## Co (Fm-3m), Ga on Co's site
GGA-PBEsol results
remark: the same calculation in RPBE missed its lab check
defect relaxation volume: 2.1 Å³
biaxial strain coefficient of the formation energy, (111) plane, tensile strain positive: -45 meV/%
dE_f/dε (uniaxial stress ∥ [100], tensile ε > 0): -8 meV/%

## theta-Al2O3, N interstitial (N_{i}), most stable configuration on the diffusion path
r²SCAN results
remark: a rival form or path lies close; not checked against measurements
relaxation volume (charge state -3, electron reservoir at the VBM): 16.4 Å³
relaxation volume for q = -3, E_F at the CBM: -5.2 Å³